Simulation summary

r²SCAN-D4/SMD//B3LYP-D4 run on the aqueous oxidation of the Si-H bond of Si(OSiH3)2(SiH3)-H (a cluster model of silicon's native oxide) by H2O2 with F⁻, 3 further explicit waters, etchant at 1 mol/L, its parts already together, multistep oxidation (remark: this method missed its lab check; the change with temperature is unreliable) finished: decadic logarithm of the Eyring–Polanyi rate per bond in s⁻¹ at 80 °C with the pre-formed etchant complex at 1 mol dm⁻³ = 4.9
PBEsol on HSE06 geometries run on hafnon (HfSiO4), defect pair of Si-site P and Hf-site Ti, charge -3, spin 1, about C1 symmetry, nucleus: Ti with 7 O at 2.10 to 2.44 Å, part of the defect and with the most spin (remark: not checked against measurements) finished: ⁴⁷Ti quadrupolar coupling constant = 45.7 MHz
DD-RSH-CAM run on GaAl3P4 (space group #215), Ga-site Na, chemically ordered alloy finished: dNN(Na–P) at q = -2 = 2.58 Å, off-center displacement of Na (charge state -2) = 0.02 Å
BEEF-vdW on rev-vdW-DF2 geometries run on adsorbate-free Co(0001) surface, ordered monolayer of the phosphonic acid C10H6F17O3P (R-PO(OH)2 → RPO3H* + ½ H2, R = 1H,1H,2H,2H-perfluorodecyl), 2.72 molecules/nm², 1 per cell (remark: this kind of calculation missed its lab check; such changes were mostly too negative) finished: overlayer-induced change in work function ΔW = -0.62 eV
r²SCAN+rVV10//rev-vdW-DF2 run on the reaction Ru(cymene)(chd)* → Ru(cymene)* + chd* on Ru(10-15) precovered with 11.8 H per nm², 1.69 nm² cell, chd: 1,3-cyclohexadiene, cymene: p-cymene (remark: the same calculation in rev-vdW-DF2 missed its lab check on clean surfaces' barriers; an adsorbate's ring lies on the surface, and has nearly left its metal; an adsorbed state may be short-lived; it may split as it lands; the barrier may be far too high, as the path may not begin at the reactant's lowest pose) finished: reaction barrier measured from the adsorbed reactant = 0.29 eV
r²SCAN ΔSCF on HSE06 geometries run on HfO2/SiO2 on strained Si0.75Ge0.25(001) with the in-plane lattice constant of Si, O atom (bonded to 2 Si at 1.68 Å with an angle of 158°; 1.2 Å from the defect's centre; 0.5 Å into the Si0.75Ge0.25 from the Si0.75Ge0.25/SiO2 interface at the channel's upper face) at a Si vacancy (charge 0; 1.7 Å into the Si0.75Ge0.25 from the Si0.75Ge0.25/SiO2 interface at the channel's upper face) in a stack (remark: atoms' shifts narrowly missed their lab check; one small model of the interface; the alloy is an ordered stand-in; atoms move off their sites; a final state kept from drawing electrons into an empty level; includes this model's interface dipole) finished: O 1s core-electron binding energy (CEBE) minus its mean inside the amorphous SiO2 on the channel's top face without the defect = -1.00 eV
r²SCAN run on monoclinic Ga2O3, defect pair of Ga-site Be and Ga-site Fe, charge 0, at a 6-fold site of Ga and a 4-fold site of Ga, C1 symmetry, atom: the defect's Be, with 3 O as neighbours finished: maximum eigenvalue of the atom's 3×3 on-site Hessian block (all other atoms frozen) = 21.0 eV/Å², self-force constant along the middle principal axis with the rest of the lattice frozen = 16.9 eV/Å², self-force constant along the softest principal axis with the rest of the lattice frozen = 4.53 eV/Å²
r²SCAN+rVV10 run on AlN(10-10) with 1 ML NH2 atop surface Al and 1 ML H atop surface N (one per site), band of the Al-N stretch of NH2 bonded to Al and Mo (mixed with the wag of NH2 bonded to Al; 2 modes per cell) at the reacting site after the step N-H* + MoO2Cl2 → N-MoO2Cl* + HCl, simulation cell of 0.9 nm² (remark: the product may have lower forms) finished: bond length averaged over the stretching bonds = 1.901 Å, Cartesian interatomic force constant along the bond = 10.2 eV/Å²
r²SCAN+rVV10//rev-vdW-DF2 run on Ti(N(CH3)2)2Cl2 adsorbed on Si-terminated C54-TiSi2(111) precovered with 8.8 Si per nm², A = 1.82 nm² (remark: the same calculation in rev-vdW-DF2 missed its lab check on clean surfaces; the search may have missed a lower arrangement of the layer) finished: ΔE_ads (negative for stable adsorption) = -0.86 eV
LDA run on polar Pca2₁ HfO2 with cation-site fractions of 6.25% Mg and 6.25% W, zero stress, single Hf28Mg2W2O64 SQS cell, homogeneous polarization switching with polar and spacer layers interchanged (remark: the same calculation in r2SCAN+rVV10 missed its lab check; real films switch at far lower fields) finished: intrinsic Ec from the steepest slope of the path (forward) = 17.7 MV/cm, backward intrinsic coercive field (maximum-slope estimate from the switching path) = 16.6 MV/cm
r²SCAN run on wurtzite CdS (P63mc) with Ga on 2.78% of the Cd sites (5.5×10²⁰ cm⁻³), periodic array of neutral dopants, at the undoped r2SCAN+rVV10 lattice, no spin-orbit coupling (remark: the same calculation in HSE06 missed its lab check) finished: Burstein–Moss shift of the undoped host at the same electron concentration in the rigid-band approximation = 1.090 eV, Drude effective mass of the dopant-free host with as many conduction electrons, modelled with rigid bands = 0.375 m_0, ħω_p (unscreened, undoped host in the RBA, equal electron density) = 1.43 eV
r²SCAN run on BN (space group #186), cleavage along the (10-10) plane, WZ, layer spacing at cut 1.47 Å, both faces B–N terminated (remark: on a k-mesh that may miss the band edges) finished: calculated Eg (rigid opening δ = 1.05 Å) = 3.08 eV, calculated Eg (rigid opening δ = 1.4 Å) = 2.84 eV, calculated Eg (rigid opening δ = 1.9 Å) = 2.60 eV, calculated Eg (rigid opening δ = 2.6 Å) = 2.35 eV, calculated Eg (rigid opening δ = 3.6 Å) = 2.28 eV
r²SCAN run on NiAl (space group #221), (001)[100] shear loading, all other σij = 0 finished: ρv² of the slowest elastic wave under 14% shear strain = 15.3 GPa, ρv² of the slowest elastic wave under 17.5% shear strain = 6.6 GPa
LAK on r²SCAN geometries run on indium zinc oxide (amorphous, 2 In per 1 Zn), O atom (bonded to 4 In; 3.88 Å from the defect) at an O vacancy holding two H (charge 0; as two H on metals; the missing O was bonded to 3 In and 1 Zn; nearest metals In at 2.0 Å, In at 2.1 Å, In at 2.4 Å, Zn at 2.7 Å and In at 3.3 Å) (remark: such values missed their lab check; a learned potential made the glass; the sign means little, as η is near 1) finished: nuclear quadrupole coupling constant C_Q of ¹⁷O = -1.20 MHz
HSE06-D3(BJ)//r²SCAN+rVV10 with a CCSD(T) cluster correction run on α-cristobalite SiO2(101) with 4.9 single silanols per nm², reaction O-Sn(NMe2)3* + H2 → O-SnH(NMe2)2* + HNMe2 (co-reactant's ligand exchange; following O-H* + Sn(NMe2)4 → O-Sn(NMe2)3* + HNMe2; the grafted Sn is bonded to one O of the surface), 1.63 nm² cell (remark: not checked against measurements) finished: reactant adsorption energy (negative if bound) = -0.11 eV, E(separated products) − E(separated reactants) = 0.01 eV, E(adsorbed products before desorption) − E(separated reactants) = -0.51 eV, volatile by-product desorption energy = 0.51 eV
CCSD(T)//ωB97X-D3(BJ) run on gas-phase dissociation SnMe3Et → SnMe2Et + CH3 (remark: not checked against measurements) finished: bond cleavage energy at 0 K = 3.00 eV
r²SCAN+rVV10 run on clean, 2×1-reconstructed (001) face of silicon, band of the rock of SnH2 bonded to Ge (mixed with the torsion of SnH2 bonded to Ge; one mode per cell) at the reacting site after the step SnH4(g) → SnH3* + H* (at neighbouring atoms of two dimers in one row (bare Si and bare Ge)), simulation cell of 2.4 nm² (remark: the product may have lower forms) finished: band position (harmonic approximation) = 389 cm⁻¹, harmonic vibrational frequency upon H-to-D isotopic substitution = 278 cm⁻¹
PBEsol on HSE06 geometries run on zinc-blende GaP (space group F-43m), Cu on Ga's site, charge 0, spin 1, about C3v symmetry, nucleus: Cu with 4 P at 2.27 to 2.32 Å, part of the defect and with the most spin (remark: not checked against measurements; sensitive to the k-mesh; rough, as it's sensitive to the k-mesh) finished: ⁶³Cu quadrupole coupling constant CQ = 33.1 MHz
r²SCAN-D4//ωB97X-D3(BJ) run on gas-phase dissociative electron attachment e⁻ + PCl2(hmds) → PCl(hmds)⁻ + Cl, hmds: bis(trimethylsilyl)amido (remark: not checked against measurements) finished: 0 K thermochemical limit for the reaction = 2.10 eV
G0W0@ωB97X-D3(BJ)//ωB97X-D3(BJ) run on gaseous GeMe(vinyl), name: methyl(vinyl)germanium finished: ionisation energy of occupied level 1, counted from the highest, degenerate levels grouped = 8.4 eV, ionisation energy of occupied level 2, counted from the highest, degenerate levels grouped = 10.4 eV, ionisation energy of occupied level 3, counted from the highest, degenerate levels grouped = 13.6 eV, ionisation energy of occupied level 4, counted from the highest, degenerate levels grouped = 14.1 eV, ionisation energy of occupied level 5, counted from the highest, degenerate levels grouped = 15.2 eV, ionisation energy of occupied level 6, counted from the highest, degenerate levels grouped = 16.4 eV
PW6B95-D3(BJ)//ωB97X-D3(BJ) run on the reactant complex of the gas-phase protolysis InF3 + HBr → InBrF2 + HF, singlet (remark: not checked against measurements) finished: relative enthalpy ΔH at 298 K (isolated reactants taken as zero) = -47.3 kJ/mol
RPBE run on Ag-doped Σ11(113)[1-10] symmetric tilt grain boundary in bcc Mo, solute coverage of 1.01 nm⁻² (remark: the same calculation in r2SCAN missed its lab check) finished: solute segregation energy from its most stable site in bulk Mo to the most favourable segregation site (negative for exothermic segregation) = -1.40 eV
LAK on r²SCAN geometries run on amorphous InGaZnO_x (In/Ga/Zn molar ratio 1/4/1), O atom (bonded to 3 Ga; 3.21 Å from the defect) at an O vacancy (charge 0; the missing O was bonded to 1 In, 2 Ga and 1 Zn; nearest metals Ga at 1.5 Å, Zn at 1.7 Å, Ga at 2.3 Å, In at 2.3 Å and Ga at 3.5 Å) (remark: such values missed their lab check; a learned potential made the glass) finished: nuclear quadrupole coupling constant C_Q of ¹⁷O = 5.86 MHz
r²SCAN run on Nb (space group #229), Be diffusion by exchange with a vacancy, Nb-site substitutional–vacancy pair, vacancy also on the Nb site (remark: this method missed its lab check on differences between solutes) finished: Q with thermal equilibrium vacancies = 3.41 eV, diffusion activation energy at constant vacancy concentration = 0.62 eV